Simulation summary

compound; case; theory; remark; defect level (-1/-2) above EV of a-La₂O₃ [eV]
interstitial O near the interface of amorphous La2O3 on amorphous SiO2; 2.7 Å into the amorphous La2O3 from interface 1, bonded to 2 La + 1 O at charge 0, bonded to 3 La + 1 Si at charge -2; HISS; "one site in one model; a metastable level in HSE06; includes a wider rearrangement of the stack; the defect moves or rebonds away from this site; not converged with the cell's size; the same calculation in HSE06 missed its lab check"; 1.72